* amorphous In-Zn oxide (In:Zn = 1:1), O atom (bonded to 4 In; 3.92 Å from the defect) at an O vacancy holding one H (charge +1; as H on metal; the missing O was bonded to 1 In and 3 Zn; nearest metals Zn at 2.0 Å, In at 2.2 Å, Zn at 2.3 Å, In at 3.0 Å and Zn at 3.1 Å): r2SCAN meta-GGA (remark: not checked against measurements; a learned potential made the glass; includes a lasting rearrangement of the glass; without the cell's charged background, about 0.2 eV higher per unit of positive charge; with the core hole its sign may differ) initial-state O 1s core-level shift (CLS) from the mean O binding energy in the defect-free film -0.11 eV, initial-state contribution to the O 1s binding energy shift, referenced to the same atom with no defect present 0.07 eV
* amorphous ternary oxide containing indium and zinc in a mole ratio of 2 to 1, O atom (bonded to 3 In and 1 Zn; 3.15 Å from the defect) at an O vacancy (charge 0; the missing O was bonded to 3 In; nearest metals In at 1.6 Å, In at 2.0 Å, In at 2.1 Å, Zn at 3.6 Å and Zn at 3.6 Å): r2SCAN meta-GGA (remark: not checked against measurements; a learned potential made the glass; with the core hole its sign may differ) initial-state O 1s core-level shift (CLS) from the mean O binding energy in the defect-free film 0.27 eV, initial-state contribution to the O 1s binding energy shift, referenced to the same atom with no defect present 0.18 eV
* amorphous multicomponent oxide with In, Ga and Zn cations in a mole ratio of 1:4:1, O atom (bonded to 3 Ga; 2.97 Å from the defect) at interstitial H (charge +1; as a hydroxyl; nearest metals Zn at 2.4 Å, Ga at 2.6 Å, In at 2.7 Å, Ga at 2.9 Å and Ga at 3.3 Å): r2SCAN meta-GGA (remark: not checked against measurements; a learned potential made the glass; without the cell's charged background, about 0.2 eV higher per unit of positive charge; with the core hole its sign may differ) initial-state O 1s core-level shift (CLS) from the mean O binding energy in the defect-free film 0.04 eV, initial-state contribution to the O 1s binding energy shift, referenced to the same atom with no defect present 0.34 eV
* amorphous multicomponent oxide with In, Ga and Zn cations in a mole ratio of 4:2:3, O atom (neighbours Zn at 1.96 Å (which has 3 O), Zn at 2.00 Å (4 O), In at 2.16 Å (5 O), In at 2.20 Å (4 O); 2.58 Å from the defect) at an O vacancy (charge 0; the missing O was bonded to 2 In and 1 Zn; nearest metals In at 1.8 Å, Zn at 2.0 Å, In at 2.1 Å, In at 3.5 Å and Ga at 3.5 Å): r2SCAN meta-GGA (remark: not checked against measurements; a learned potential made the glass; with the core hole its sign may differ) initial-state O 1s core-level shift (CLS) from the mean O binding energy in the defect-free film 0.59 eV, initial-state contribution to the O 1s binding energy shift, referenced to the same atom with no defect present 0.51 eV
* amorphous ternary oxide containing indium and gallium in a mole ratio of 2 to 1, O atom (bonded to 4 In; 3.42 Å from the defect) at interstitial H (charge -1; as a hydroxyl; nearest metals In at 2.5 Å, In at 2.7 Å, In at 2.7 Å, In at 2.7 Å and In at 2.8 Å): r2SCAN meta-GGA (remark: not checked against measurements; a learned potential made the glass; metals trap two of the electrons, and in HSE06 such forms are almost never as stable as charge +1; includes a lasting rearrangement of the glass; without the cell's charged background, about 0.2 eV higher per unit of positive charge; with the core hole its sign may differ) initial-state O 1s core-level shift (CLS) from the mean O binding energy in the defect-free film 0.19 eV, initial-state contribution to the O 1s binding energy shift, referenced to the same atom with no defect present -0.07 eV
* amorphous multicomponent oxide with In, Ga and Zn cations in a mole ratio of 2:3:1, O atom (bonded to 3 In and 1 Ga; 2.74 Å from the defect) at an O vacancy (charge 0; the missing O was bonded to 2 In and 2 Ga; nearest metals Ga at 1.7 Å, In at 1.9 Å, Ga at 2.6 Å, In at 2.7 Å and Ga at 3.6 Å): r2SCAN meta-GGA (remark: not checked against measurements; a learned potential made the glass; with the core hole its sign may differ) initial-state O 1s core-level shift (CLS) from the mean O binding energy in the defect-free film 0.15 eV, initial-state contribution to the O 1s binding energy shift, referenced to the same atom with no defect present 0.19 eV
* amorphous multicomponent oxide with In, Ga and Zn cations in a mole ratio of 4:1:1, O atom (bonded to 1 In and 2 Ga; 2.74 Å from the defect) at interstitial H (charge +1; as a hydroxyl; nearest metals Ga at 2.6 Å, In at 2.6 Å, In at 2.8 Å, In at 3.0 Å and In at 3.3 Å): r2SCAN meta-GGA (remark: not checked against measurements; a learned potential made the glass; the structure isn't a minimum in HSE06; includes a lasting rearrangement of the glass; without the cell's charged background, about 0.2 eV higher per unit of positive charge; with the core hole its sign may differ) initial-state O 1s core-level shift (CLS) from the mean O binding energy in the defect-free film 0.62 eV, initial-state contribution to the O 1s binding energy shift, referenced to the same atom with no defect present 0.37 eV
* amorphous ternary oxide containing indium and gallium in a mole ratio of 1 to 1, O atom (bonded to 1 In and 2 Ga; 3.55 Å from the defect) at an O vacancy (charge +2; the missing O was bonded to 3 In and 1 Ga; nearest metals In at 2.4 Å, In at 2.5 Å, Ga at 2.7 Å, In at 2.7 Å and Ga at 3.2 Å): r2SCAN meta-GGA (remark: not checked against measurements; a learned potential made the glass; the structure isn't a minimum in HSE06; without the cell's charged background, about 0.2 eV higher per unit of positive charge; with the core hole its sign may differ) initial-state O 1s core-level shift (CLS) from the mean O binding energy in the defect-free film 0.25 eV, initial-state contribution to the O 1s binding energy shift, referenced to the same atom with no defect present 0.10 eV
* amorphous ternary oxide containing indium and zinc in a mole ratio of 1 to 5, O atom (bonded to 4 Zn; 2.60 Å from the defect) at interstitial H (charge -1; as H on metal; nearest metals Zn at 1.7 Å, Zn at 1.7 Å, Zn at 1.7 Å, Zn at 3.3 Å and Zn at 3.4 Å): r2SCAN meta-GGA (remark: not checked against measurements; a learned potential made the glass; usually not the lowest form at this charge; without the cell's charged background, about 0.2 eV higher per unit of positive charge; with the core hole its sign may differ) initial-state O 1s core-level shift (CLS) from the mean O binding energy in the defect-free film 0.02 eV, initial-state contribution to the O 1s binding energy shift, referenced to the same atom with no defect present 0.05 eV
* amorphous multicomponent oxide with In, Ga and Zn cations in a mole ratio of 2:1:1, O atom (bonded to 1 In and 2 Ga; 3.00 Å from the defect) at an O vacancy (charge +2; the missing O was bonded to 1 In, 2 Ga and 1 Zn; nearest metals In at 1.9 Å, Ga at 2.2 Å, Zn at 2.2 Å, Ga at 2.3 Å and Zn at 2.9 Å): r2SCAN meta-GGA (remark: not checked against measurements; a learned potential made the glass; without the cell's charged background, about 0.2 eV higher per unit of positive charge; with the core hole its sign may differ) initial-state O 1s core-level shift (CLS) from the mean O binding energy in the defect-free film 0.35 eV, initial-state contribution to the O 1s binding energy shift, referenced to the same atom with no defect present 0.11 eV
* amorphous multicomponent oxide with In, Ga and Zn cations in a mole ratio of 1:2:1, O atom (bonded to 1 In, 1 Ga and 2 Zn; to 1 In, 1 Ga and 1 Zn without the defect; 3.97 Å from the defect) at interstitial H (charge +1; as a hydroxyl; nearest metals Ga at 2.5 Å, Ga at 2.5 Å, Zn at 2.9 Å, In at 3.0 Å and In at 4.0 Å): r2SCAN meta-GGA (remark: not checked against measurements; a learned potential made the glass; includes a lasting rearrangement of the glass; without the cell's charged background, about 0.2 eV higher per unit of positive charge; with the core hole its sign may differ) initial-state O 1s core-level shift (CLS) from the mean O binding energy in the defect-free film 0.25 eV, initial-state contribution to the O 1s binding energy shift, referenced to the same atom with no defect present 0.36 eV
* amorphous ternary oxide containing gallium and zinc in a mole ratio of 1 to 1, O atom (bonded to 2 Ga and 1 Zn; 3.48 Å from the defect) at interstitial H (charge -1; as a hydroxyl; nearest metals Ga at 2.3 Å, Zn at 2.4 Å, Zn at 2.6 Å, Zn at 2.7 Å and Zn at 2.9 Å): r2SCAN meta-GGA (remark: not checked against measurements; a learned potential made the glass; metals trap two of the electrons; without the cell's charged background, about 0.2 eV higher per unit of positive charge; with the core hole its sign may differ) initial-state O 1s core-level shift (CLS) from the mean O binding energy in the defect-free film 0.15 eV, initial-state contribution to the O 1s binding energy shift, referenced to the same atom with no defect present 0.17 eV
* amorphous In-Ga-Zn oxide (In:Ga:Zn = 1:3:6), O atom (bonded to 1 In and 3 Zn; 3.92 Å from the defect) at interstitial H (charge -1; as H on metal; nearest metals Zn at 1.6 Å, Zn at 1.9 Å, Zn at 2.7 Å, Ga at 2.9 Å and Zn at 3.3 Å): r2SCAN meta-GGA (remark: not checked against measurements; a learned potential made the glass; usually not the lowest form at this charge; includes a lasting rearrangement of the glass; without the cell's charged background, about 0.2 eV higher per unit of positive charge; with the core hole its sign may differ) initial-state O 1s core-level shift (CLS) from the mean O binding energy in the defect-free film -0.16 eV, initial-state contribution to the O 1s binding energy shift, referenced to the same atom with no defect present -0.19 eV
* amorphous In-Ga oxide (In:Ga = 1:5), O atom (bonded to 1 In and 2 Ga; 1.76 Å from the defect) at interstitial H (charge +1; as a hydroxyl; nearest metals Ga at 2.3 Å, Ga at 2.5 Å, Ga at 2.7 Å, In at 2.9 Å and In at 3.1 Å): r2SCAN meta-GGA (remark: not checked against measurements; a learned potential made the glass; without the cell's charged background, about 0.2 eV higher per unit of positive charge; with the core hole its sign may differ) initial-state O 1s core-level shift (CLS) from the mean O binding energy in the defect-free film -0.12 eV, initial-state contribution to the O 1s binding energy shift, referenced to the same atom with no defect present 0.73 eV
* amorphous ternary oxide containing indium and zinc in a mole ratio of 1 to 2, O atom (bonded to 1 In and 3 Zn; 2.92 Å from the defect) at interstitial H (charge +1; as a hydroxyl; nearest metals Zn at 2.3 Å, Zn at 2.4 Å, Zn at 2.5 Å, In at 2.6 Å and Zn at 2.7 Å): r2SCAN meta-GGA (remark: not checked against measurements; a learned potential made the glass; includes a lasting rearrangement of the glass; without the cell's charged background, about 0.2 eV higher per unit of positive charge; with the core hole its sign may differ) initial-state O 1s core-level shift (CLS) from the mean O binding energy in the defect-free film 0.42 eV, initial-state contribution to the O 1s binding energy shift, referenced to the same atom with no defect present 0.02 eV
* amorphous multicomponent oxide with In, Ga and Zn cations in a mole ratio of 3:2:1, O atom (neighbours Ga at 1.88 Å (which has 3 O), Zn at 1.93 Å (4 O), Zn at 1.95 Å (4 O), In at 2.29 Å (6 O); 2.81 Å from the defect) at an O vacancy holding two H (charge 0; as two H on metals; the missing O was bonded to 1 In and 2 Ga; nearest metals Ga at 2.1 Å, In at 2.1 Å, Ga at 2.4 Å, Ga at 3.2 Å and In at 3.7 Å): r2SCAN meta-GGA (remark: not checked against measurements; a learned potential made the glass; with the core hole its sign may differ) initial-state O 1s core-level shift (CLS) from the mean O binding energy in the defect-free film 0.05 eV, initial-state contribution to the O 1s binding energy shift, referenced to the same atom with no defect present 0.23 eV
* amorphous InGaZnO4 of low density (5.24 g/cm³), O atom (bonded to 2 In and 2 Zn; 2.70 Å from the defect) at an O vacancy with one H 3.9 Å away (charge -1; as H on metal; the missing O was bonded to 2 In and 1 Ga; the metals nearest to the vacant site are In at 1.6 Å, In at 2.0 Å, In at 2.9 Å, In at 3.5 Å and Ga at 3.5 Å): r2SCAN meta-GGA (remark: not checked against measurements; a learned potential made the glass; metals trap two of the electrons, and in HSE06 such forms are almost never as stable as charge +1; without the cell's charged background, about 0.2 eV higher per unit of positive charge; with the core hole its sign may differ) initial-state O 1s core-level shift (CLS) from the mean O binding energy in the defect-free film -0.11 eV, initial-state contribution to the O 1s binding energy shift, referenced to the same atom with no defect present 0.13 eV
* amorphous Ga-Zn oxide (Ga:Zn = 1:5), O atom (bonded to 4 Zn; 3.78 Å from the defect) at interstitial H (charge +1; as a hydroxyl; nearest metals Zn at 2.4 Å, Zn at 2.4 Å, Zn at 2.5 Å, Zn at 2.5 Å and Zn at 2.7 Å): r2SCAN meta-GGA (remark: not checked against measurements; a learned potential made the glass; without the cell's charged background, about 0.2 eV higher per unit of positive charge; with the core hole its sign may differ) initial-state O 1s core-level shift (CLS) from the mean O binding energy in the defect-free film 0.18 eV, initial-state contribution to the O 1s binding energy shift, referenced to the same atom with no defect present 0.04 eV
* amorphous ternary oxide containing gallium and zinc in a mole ratio of 2 to 1, O atom (bonded to 2 Ga and 1 Zn; 3.50 Å from the defect) at an O vacancy holding two H (charge 0; as two H on metals; the missing O was bonded to 2 Ga and 1 Zn; nearest metals Ga at 2.0 Å, Zn at 2.0 Å, Ga at 2.3 Å, Ga at 3.2 Å and Ga at 3.2 Å): r2SCAN meta-GGA (remark: not checked against measurements; a learned potential made the glass; with the core hole its sign may differ) initial-state O 1s core-level shift (CLS) from the mean O binding energy in the defect-free film -0.22 eV, initial-state contribution to the O 1s binding energy shift, referenced to the same atom with no defect present 0.00 eV
* amorphous In-Ga-Zn oxide (In:Ga:Zn = 10:1:1), O atom (bonded to 3 In and 1 Ga; 2.88 Å from the defect) at an O vacancy (charge 0; the missing O was bonded to 3 In and 1 Ga; nearest metals Ga at 1.5 Å, In at 2.2 Å, In at 2.2 Å, In at 2.8 Å and In at 3.6 Å): r2SCAN meta-GGA (remark: not checked against measurements; a learned potential made the glass; the structure isn't a minimum in HSE06; includes a lasting rearrangement of the glass; with the core hole its sign may differ) initial-state O 1s core-level shift (CLS) from the mean O binding energy in the defect-free film -0.01 eV, initial-state contribution to the O 1s binding energy shift, referenced to the same atom with no defect present -0.10 eV
* amorphous ternary oxide containing indium and gallium in a mole ratio of 3 to 1, O atom (bonded to 4 In; 3.50 Å from the defect) at an O vacancy (charge 0; the missing O was bonded to 4 In; nearest metals In at 1.7 Å, In at 2.3 Å, In at 2.6 Å, In at 2.7 Å and Ga at 2.9 Å): r2SCAN meta-GGA (remark: not checked against measurements; a learned potential made the glass; it may ionize in a larger cell; with the core hole its sign may differ) initial-state O 1s core-level shift (CLS) from the mean O binding energy in the defect-free film 0.02 eV, initial-state contribution to the O 1s binding energy shift, referenced to the same atom with no defect present -0.06 eV
* amorphous multicomponent oxide with In, Ga and Zn cations in a mole ratio of 2:1:2, O atom (bonded to 1 Ga and 2 Zn; 2.98 Å from the defect) at interstitial H (charge -1; as H on metal; nearest metals Ga at 1.7 Å, In at 1.8 Å, Zn at 3.0 Å, In at 3.0 Å and Zn at 3.1 Å): r2SCAN meta-GGA (remark: not checked against measurements; a learned potential made the glass; usually not the lowest form at this charge; includes a lasting rearrangement of the glass; without the cell's charged background, about 0.2 eV higher per unit of positive charge; with the core hole its sign may differ) initial-state O 1s core-level shift (CLS) from the mean O binding energy in the defect-free film -0.01 eV, initial-state contribution to the O 1s binding energy shift, referenced to the same atom with no defect present -0.17 eV
* amorphous multicomponent oxide with In, Ga and Zn cations in a mole ratio of 1:3:2, O atom (bonded to 2 Ga and 1 Zn; 2.04 Å from the defect) at interstitial H (charge +1; as a hydroxyl; nearest metals Ga at 2.3 Å, Ga at 2.4 Å, Zn at 2.5 Å, Zn at 2.9 Å and Ga at 3.1 Å): r2SCAN meta-GGA (remark: not checked against measurements; a learned potential made the glass; includes a lasting rearrangement of the glass; without the cell's charged background, about 0.2 eV higher per unit of positive charge; with the core hole its sign may differ) initial-state O 1s core-level shift (CLS) from the mean O binding energy in the defect-free film -0.03 eV, initial-state contribution to the O 1s binding energy shift, referenced to the same atom with no defect present 0.12 eV
* amorphous ternary oxide containing indium and gallium in a mole ratio of 1 to 2, O atom (bonded to 2 In and 1 Ga; 2.97 Å from the defect) at an O vacancy with one H 2.7 Å away (charge -1; as H on metal; the missing O was bonded to 1 In and 2 Ga; the metals nearest to the vacant site are Ga at 0.8 Å, In at 2.3 Å, Ga at 2.8 Å, Ga at 3.2 Å and Ga at 3.5 Å): r2SCAN meta-GGA (remark: not checked against measurements; a learned potential made the glass; metals trap two of the electrons, and in HSE06 such forms are almost never as stable as charge +1; without the cell's charged background, about 0.2 eV higher per unit of positive charge; with the core hole its sign may differ) initial-state O 1s core-level shift (CLS) from the mean O binding energy in the defect-free film -0.57 eV, initial-state contribution to the O 1s binding energy shift, referenced to the same atom with no defect present 0.10 eV